| crystal | symmetry | functional | result |
|---|---|---|---|
| AsTeBr | P3m1 | r2SCAN+rVV10 | hole eff. mass (ab plane) 0.76 m_e; m$_h$* along c 0.64 m_e |
| aluminium thiophosphate | P$\bar{4}$2c, #112 | r2SCAN+rVV10 | hole eff. mass (ab plane) 2.1 m_e; m$_h$* along c 1.1 m_e |
| lithium azide | C2/m, #12 | r2SCAN | hole effective mass along the b axis 1.1 m_e; m$_h$* (37° from a*) 1.9 m_e; hole mass 37° off the c-axis 14 m_e |
| CaCdI4 | C2/m | r2SCAN+rVV10 | effective hole mass m$_h$ along the reciprocal axis a* 0.68 m_e; hole effective mass along the b axis 3.4 m_e; m$_h$* along c 3.8 m_e |
| Th$_2$PON | P3m1, #156 | r2SCAN | hole eff. mass (ab plane) 1.2 m_e; m$_h$* along c 1.7 m_e |
| C$_8$H$_6$BrN | P$\bar{1}$, #2 | r2SCAN+rVV10 | m*$_h$ (5° off [11$\bar{1}$]) 2.1 m_e; m*$_h$ (7° off [1$\bar{1}$$\bar{1}$]) 15 m_e; m*$_h$ (2° off [101]) 44 m_e |
| HgPbNa$_2$F$_8$ | P2/m, #10 | r2SCAN | m*$_h$ (∥ [101]) 2.0 m_e; hole effective mass along the b axis 4.1 m_e |
| HgTeI | C2/m, #12 | r2SCAN+rVV10 | hole effective mass along the b axis 0.18 m_e; m*$_h$ (8° off [101]) 0.95 m_e; m*$_h$ (20° off [10$\bar{1}$]) 6.1 m_e |
| C$_{12}$H$_{16}$Cl$_2$O$_3$S | P$\bar{1}$, #2 | r2SCAN+rVV10 | hole effective mass at 3 degrees from the crystallographic a direction 6.8 m_e; m$_h$* (17° from b) 27 m_e |
| ThPoS | Pnma | r2SCAN+rVV10 | m$_h$* along c 0.31 m_e; hole effective mass along the b axis 0.39 m_e; a-axis hole effective mass 0.97 m_e |
| AgTaF6 | R-3 | r2SCAN | hole eff. mass (ab plane) 7.8 m_e; m$_h$* along c 5.7 m_e |
| rubidium hydrogen sulphate | P2$_1$/c, #14 | r2SCAN | hole effective mass along the b axis 49 m_e |